Computed values

According to RPBE//rev-vdW-DF2, the surface reaction cyclo[C(CH2)CHCHCHCH]* → cyclo[C(CH)CHCHCHCH]* + H* over the Si-terminated (210) facet of HfSi (axes b < c < a) (remark: not checked against measurements) has a reaction energy (each species adsorbed separately) of 0.70 eV. According to ωB97M-V//ωB97X-D3(BJ), the gas-phase dissociation NbCl4(NHtBu)⁺ → NbCl3(NHtBu)⁺ + Cl (remark: not checked against measurements; the ion is at best metastable) has a dissociation energy at 0 K of 1.33 eV.